First-principles data

1. Sn2Ga2O7 (Pm, monoclinic): the learned potential PET-MAD, at its own relaxed structure and not DFT's V0 (MLIP-relaxed structure) 12.93 Å^3/atom, formation energy from a machine learning potential at its own optimized geometries -1.906 eV per atom, energy relative to competing phases from a machine-learning potential at its own optimized geometries 59 meV per atom
2. SrSnF6 (R-3c): the learned potential PET-MAD, at its own relaxed structure and not DFT's V0 (MLIP-relaxed structure) 17.83 Å^3/atom, formation energy from a machine learning potential at its own optimized geometries -3.318 eV per atom, energy relative to competing phases from a machine-learning potential at its own optimized geometries 23 meV per atom
3. BaP (Cmce, orthorhombic): the learned potential PET-MAD, at its own relaxed structure and not DFT's V0 (MLIP-relaxed structure) 34.68 Å^3/atom, formation energy from a machine learning potential at its own optimized geometries -1.231 eV per atom, energy relative to competing phases from a machine-learning potential at its own optimized geometries 35 meV per atom
4. LaNO3 (P-1, triclinic): the learned potential PET-MAD, at its own relaxed structure and not DFT's V0 (MLIP-relaxed structure) 13.45 Å^3/atom, formation energy from a machine learning potential at its own optimized geometries -1.979 eV per atom, energy relative to competing phases from a machine-learning potential at its own optimized geometries 94 meV per atom
5. LaAlZrO5 (C2/c): the learned potential PET-MAD, at its own relaxed structure and not DFT's V0 (MLIP-relaxed structure) 13.65 Å^3/atom, formation energy from a machine learning potential at its own optimized geometries -3.613 eV per atom, energy relative to competing phases from a machine-learning potential at its own optimized geometries 61 meV per atom
6. TaZnN2 (Pna21, orthorhombic): the learned potential PET-MAD, at its own relaxed structure and not DFT's V0 (MLIP-relaxed structure) 12.74 Å^3/atom, formation energy from a machine learning potential at its own optimized geometries -0.664 eV per atom, energy relative to competing phases from a machine-learning potential at its own optimized geometries 233 meV per atom
7. RuCu2Te3 (Pmn21, orthorhombic): the learned potential PET-MAD, at its own relaxed structure and not DFT's V0 (MLIP-relaxed structure) 20.74 Å^3/atom, formation energy from a machine learning potential at its own optimized geometries -0.177 eV per atom, energy relative to competing phases from a machine-learning potential at its own optimized geometries 56 meV per atom
8. TiSr2SiO6 (P21/m, monoclinic): the learned potential PET-MAD, at its own relaxed structure and not DFT's V0 (MLIP-relaxed structure) 13.23 Å^3/atom, formation energy from a machine learning potential at its own optimized geometries -3.294 eV per atom, energy relative to competing phases from a machine-learning potential at its own optimized geometries 85 meV per atom
9. Sn2BaO5 (Pbam, orthorhombic): the learned potential PET-MAD, at its own relaxed structure and not DFT's V0 (MLIP-relaxed structure) 14.94 Å^3/atom, formation energy from a machine learning potential at its own optimized geometries -2.193 eV per atom, energy relative to competing phases from a machine-learning potential at its own optimized geometries 49 meV per atom
10. Co2B2O3Se3 (R32, rhombohedral): the learned potential PET-OMATPES, at its own relaxed structure and not DFT's V0 (MLIP-relaxed structure) 14.23 Å^3/atom, formation energy from a machine learning potential at its own optimized geometries -0.751 eV per atom, energy relative to competing phases from a machine-learning potential at its own optimized geometries 683 meV per atom
11. Nb5Si6 (P-1, triclinic): the learned potential PET-MAD, at its own relaxed structure and not DFT's V0 (MLIP-relaxed structure) 15.87 Å^3/atom, formation energy from a machine learning potential at its own optimized geometries -0.464 eV per atom, energy relative to competing phases from a machine-learning potential at its own optimized geometries 164 meV per atom
12. Sn2PO4F (C2/c, monoclinic): the learned potential PET-MAD, at its own relaxed structure and not DFT's V0 (MLIP-relaxed structure) 15.98 Å^3/atom, formation energy from a machine learning potential at its own optimized geometries -2.026 eV per atom, energy relative to competing phases from a machine-learning potential at its own optimized geometries 45 meV per atom